Simulation summary

crystal & space group & system & theory & remark & energy of formation [eV] \\
\hline
CrTaO$_4$ (chromium tantalate) & No. 65 & neutral vacancy on the tantalum sublattice (V$_{\mathrm{Ta}}$), 24-atom host supercell, chemical potentials taken from the elemental phases & GGA-PBEsol & - & 8.35 \\
γ-silicon nitride & No. 227 & neutral nitrogen self-interstitial (N$_{\mathrm{i}}$), 28-atom supercell, Si-rich conditions & GGA-PBE & - & 8.07 \\
KBa$_3$Ru$_2$O$_9$ & No. 194 & neutral vacancy on the oxygen sublattice (V$_{\mathrm{O}}$) (6-fold site), 30-atom host supercell, chemical potentials taken from the elemental phases & MACE-MPA-0+D3(BJ) (machine-learned potential) & - & 2.95 \\
Ga$_2$SeS & - & neutral vacancy on the sulfur sublattice (V$_{\mathrm{S}}$) in a sheet, 36-atom host supercell, chemical potentials taken from the elemental phases & GGA-PBE & - & 2.97 \\
TaNbC$_2$ & No. 123 & neutral vacancy on the carbon sublattice (V$_{\mathrm{C}}$) (next to 2 Nb and 4 Ta), 32-atom host supercell, chemical potentials taken from the elemental phases & LDA & - & 0.59 \\
GeSi$_3$O$_8$ & No. 10 & neutral germanium-on-silicon antisite defect (Ge$_{\mathrm{Si}}$) (site 2 of 2), 72-atom host supercell, chemical potentials taken from the elemental phases & GGA-PBE & - & 3.13 \\
Co$_3$NiSi$_8$ & No. 65 & neutral nickel-on-cobalt antisite defect (Ni$_{\mathrm{Co}}$) (site 1 of 2), 24-atom host supercell, chemical potentials taken from the elemental phases & RPBE & doubtful: it includes the strain energy of another functional's geometry & 0.21 \\
RuCoAl$_4$ & No. 166 & neutral cobalt-on-aluminum antisite defect (Co$_{\mathrm{Al}}$) (10-fold site), 24-atom host supercell, chemical potentials taken from the elemental phases & GGA-PBEsol & - & 1.36 \\
Ga$_3$V$_3$N$_8$ & No. 6 & neutral vacancy on the vanadium sublattice (v$_{\mathrm{V}}$) (site 1 of 3), 28-atom host supercell, chemical potentials taken from the elemental phases & PET-OMat-S+D3(BJ) (machine-learned potential) & - & 7.81 \\
SnSi3O8 & Cmmm & neutral O vacancy (next to 1 O, 2 Si and 1 Sn), 24-atom cell, from the pure elements & WC & doubtful: it includes the strain energy of another functional's geometry & 3.79 \\
Si$_2$COS & No. 9 & neutral vacancy on the carbon sublattice (V$_{\mathrm{C}}$), 30-atom host supercell, chemical potentials taken from the elemental phases & LDA & doubtful: it includes the strain energy of another functional's geometry & 1.54 \\
Rb$_3$KH$_2$F$_2$ & No. 139 & neutral vacancy on the rubidium sublattice (V$_{\mathrm{Rb}}$) (next to 4 F and 2 H), 32-atom host supercell, chemical potentials taken from the elemental phases & r²SCAN & - & 3.67 \\
Hf$_4$Zr$_4$C$_3$N$_5$ & No. 1 & neutral vacancy on the hafnium sublattice (V$_{\mathrm{Hf}}$) (site 4 of 4), 32-atom host supercell, chemical potentials taken from the elemental phases & GGA-PBE & doubtful: it includes the strain energy of another functional's geometry & 5.49 \\
Sn4Si3GeO16 & Imm2 & neutral O vacancy (site 5 of 8), 24-atom cell, from the pure elements & GGA-PBE & - & 3.59 \\
α-quartz silicon dioxide & No. 152 & neutral lithium interstitial (Li$_{\mathrm{i}}$), 27-atom supercell, O-rich conditions & SCAN & doubtful: it includes the strain energy of another functional's geometry & 1.60 \\
PtTe & No. 166 & neutral platinum-on-tellurium antisite defect (Pt$_{\mathrm{Te}}$), 28-atom supercell, Pt-rich conditions & GGA-PBE & doubtful: it includes the strain energy of another functional's geometry & 1.09 \\
Li2IrReO6 & R-3 & neutral Re vacancy, 40-atom cell, from the pure elements & SevenNet-0 (machine-learned potential) & - & 6.15 \\
ZrTiN2 & R-3m & neutral Ti vacancy, 28-atom cell, from the pure elements & TPSS & doubtful: it includes the strain energy of another functional's geometry & 3.34 \\
W$_2$MoSi$_6$ & No. 21 & neutral tungsten-on-silicon antisite defect (W$_{\mathrm{Si}}$) (next to 3 Mo, 5 Si and 2 W), 36-atom host supercell, chemical potentials taken from the elemental phases & r²SCAN & - & 3.31 \\
HfTi$_3$O$_8$ & No. 3 & neutral vacancy on the titanium sublattice (V$_{\mathrm{Ti}}$) (site 3 of 3), 24-atom host supercell, chemical potentials taken from the elemental phases & PET-OMat-S+D3(BJ) (machine-learned potential) & - & 15.44 \\
Ga$_2$S$_2$Te & No. 109 & neutral gallium self-interstitial (Ga$_{\mathrm{i}}$), 30-atom host supercell, chemical potentials taken from the elemental phases & r²SCAN+rVV10 & doubtful: it includes the strain energy of another functional's geometry & 2.07 \\
TiSn3S7Se & - & neutral Se-on-S antisite (site 3 of 5) in a sheet, 36-atom cell, from the pure elements & SevenNet-0 (machine-learned potential) & - & 0.08 \\
Cs$_4$I$_3$Br & No. 229 & neutral iodine-on-bromine antisite defect (I$_{\mathrm{Br}}$), 32-atom host supercell, chemical potentials taken from the elemental phases & GGA-PBE & - & 0.34 \\
SnSi$_4$C$_5$ & No. 156 & neutral carbon self-interstitial (C$_{\mathrm{i}}$), 30-atom host supercell, chemical potentials taken from the elemental phases & GGA-PBE & doubtful: it includes the strain energy of another functional's geometry & 5.33 \\